| formula | symmetry | case | functional | result | measured |
|---|---|---|---|---|---|
| Cr3Ge | Pm-3n | (001) in-plane biaxial strain of -2% | MS2 | theoretical band gap 0.0 eV | unstrained Cr3Ge (A15, Pm-3n): band gap 0 eV (a metal, no gap) |
| KZrF5 | Immm | - | r2SCAN meta-GGA | lowest optical phonon at the zone centre (negative if imaginary) 29.96 cm⁻¹; mean electronic relative permittivity 1.868; long-wavelength refractive index (mean over directions) 1.367 | - |